First-principles data

the reaction CH3CH2CH2CH2* → CH3CH2CH2CH* + H* on Ru(10-15) by harmonic transition-state theory on rev-vdW-DF2 (remark: this method missed its lab check on barriers) → log₁₀ of the forward rate constant kf (s⁻¹) at 200 °C 8.9, log₁₀ of the forward rate constant kf (s⁻¹) at 300 °C 9.7, log₁₀ of the forward rate constant kf (s⁻¹) at 400 °C 10.2, log10 of the reverse rate constant in s⁻¹ at 300 °C, per site at unit coverages 7.2